First-principles data

crystal; system; theory; remark; Al-C bond length of the adsorbed species [Å]; Al-H bond length of the adsorbed species [Å]
adsorbed AlH(CH3)2 on the aluminum-terminated (110) surface of Al3Ta already bearing 8.6 CH3 per square nanometer; slab area 1.4 × 10⁻¹⁴ cm² per cell; rev-vdW-DF2; "an adsorbed state may be short-lived; the layer has a lower arrangement that the search missed"; 1.97; 1.61